First-principles data

When cuprostibite (dicopper antimonide) (-1% uniaxial strain along [110]) is calculated with r2SCAN, the mean transverse strain is 0.353 %.

We ran SevenNet-0 (machine-learned potential) on TiNbInC (space group P63mc) and found that its volume is 16 Å³/atom.

When CoAuSi2 (space group Pmn21) is calculated with SevenNet-l3i5 (machine-learned potential), the formation energy is -0.1 eV/atom.

When Li2SbVO6 (space group R-3) is calculated with vdW-DF-C09, the elastic constant C13 is 116.4 GPa, the elastic constant C33 is 248.6 GPa, the elastic constant C44 is 114.2 GPa, the Poisson's ratio (Hill average) is 0.242, the longitudinal speed of sound in a polycrystal is 7.722 km/s and the transverse speed of sound in a polycrystal is 4.503 km/s.

We ran r2SCAN on Y3Sc4N7 (space group Cm) (-3% biaxial strain in the (001) plane) and found that its longest distance from Y to its first shell of neighbours is 2.400 Å and its strain normal to the (001) plane is 1.506 %.

When InGaAl2Se6 (space group Pm) is calculated with PBEsol, the shortest distance from Se to its first shell of neighbours is 2.327 Å and the longest distance from Se to its first shell of neighbours is 2.624 Å.

When Al4PNS3 (space group P-6m2) is calculated with PBEsol, the volume is 17 Å³/atom.

When a nanosheet of InSbSeTe2 is calculated with PBE+D3(BJ), the theoretical band gap is 0.6 eV.

When Ga2BP3 (space group Cc) is calculated with LDA, the mean distance from the B site to its 4 nearest neighbours is 1.990 Å.

We ran EAM (force field) on Fe7Co4Ni3 (space group P4mm) and found that its bulk modulus is 160 GPa.

When SiSn (space group R3m) is calculated with PET-MAD-S 1.6 (machine-learned potential), the formation energy is 0.2 eV/atom.

When CsSnBrCl2 perovskite (space group P4/mmm) is calculated with PBEsol (remark: doubtful: it includes the strain energy of another functional's geometry), the formation energy is -1.4 eV/atom.

We ran PBE on SrIn2P2 (space group P63/mmc) (+3% uniaxial strain along [0001], other dimensions held) and found that its mean electron effective mass is 0.06 m_e.

When InScPBr (space group P4mm) is calculated with rev-vdW-DF2, the formation energy is -0.8 eV/atom.

When 1T-zirconium(IV) selenide (space group P-3m1) is calculated with rev-vdW-DF2, the density is 5.488 g/cm³, the mean distance to the nearest neighbour is 2.696 Å, the lattice constant a is 3.765 Å, the lattice constant c is 6.140 Å and the mean distance from the Zr site to its 6 nearest neighbours is 2.696 Å. Measurements on it find a density of 5.47 g/cm³ and a = 3.774, c = 6.131 Å (hexagonal, single crystal).

When CGe2Si5 (space group R3m) is calculated with LDA, the formation energy is 0.3 eV/atom.

When Co2VP2O9 (space group I4cm) is calculated with PBE+U, the largest spin moment on one atom is 2.750 μB.

When GeSc2Se2Te2 (space group I-4m2) (at 1 GPa) is calculated with PBEsol, the volume is 25 Å³/atom.

When Ti2SeS (space group Pmc21) is calculated with PBEsol, the volume is 16 Å³/atom.

When cadmium(II) carbonate (space group R-3c) (on the lattice of ZnCO3) is calculated with PBE, the mean distance to the nearest neighbour is 1.451 Å and the mean distance from the Cd site to its 6 nearest neighbours is 2.157 Å.

We ran PBEsol on zinc blende tin monocarbide (+1.6% uniaxial strain along [110]) and found that its volume is 16 Å³/atom.

We ran PBEsol on W2MoO9 (space group Cmmm) (remark: doubtful: the gap is so narrow that the bands may be inverted) and found that its mean electron effective mass is 0.22 m_e.

When La2ScGaO6 (space group P-6m2) is calculated with PBE, the density is 5.458 g/cm³, the mean distance to the nearest neighbour is 2.088 Å, the lattice constant a is 3.796 Å, the lattice constant c is 11.91 Å and the mean distance from the Ga site to its 2 nearest neighbours is 1.855 Å.

When LaMnZn2 (space group P4/mmm) (no spin) is calculated with PW91 (remark: doubtful: it includes the strain energy of another functional's geometry), the energy relative to the ferromagnetic start is 953.9 meV per Mn atom.

When Au4NBr (space group P-43m) is calculated with revPBE, the Poisson's ratio (Hill average) is 0.468, the longitudinal speed of sound in a polycrystal is 2.213 km/s, the transverse speed of sound in a polycrystal is 0.542 km/s and the elastic Debye temperature is 63.23 K.

We ran PET-MAD-S 1.6 (machine-learned potential) on ZrTi3O8 (space group C2/m) (+1% biaxial strain in the (001) plane) and found that its volume is 11 Å³/atom.

We ran PBE+D3(BJ) on InGa3Te4 (space group P3m1) and found that its theoretical band gap is 0.2 eV.

We ran PBEsol on Ba3HfSn2O9 (space group P4/mmm) (on the lattice of Sr3HfSn2O9) and found that its theoretical band gap is 2.1 eV.

We ran LDA on Ti8N5 (space group P-4m2) (+1.5% biaxial strain in the (100) plane, other dimensions held) and found that its density of states within about 0.4 eV of the Fermi level is 0.585 states/eV per atom.

We ran PBEsol on CdAl2GeO6 (space group R3) (+2.25% shear strain between [1-100] and [11-20]) and found that its theoretical smallest direct gap is 2.517 eV.

When BaPbZr2O6 (space group P4/mmm) (+3% uniaxial strain along [110]) is calculated with PBEsol, the energy relative to the unstrained cell is 8.248 meV/atom and the uniaxial stress, positive in tension is 6.273 GPa.

When scotlandite (lead(II) sulfite) is calculated with TPSS, the theoretical band gap is 3.5 eV.